Simulation summary

With CHGNet 0.3.0 (machine-learned potential), we obtain for 39R-SiC (space group R3m) (+1.5% uniaxial strain along [0001]) a total energy per atom referenced to zero strain of 1.379 meV atom⁻¹ and an axial stress under uniaxial loading (tensile positive) of 2.906 GPa.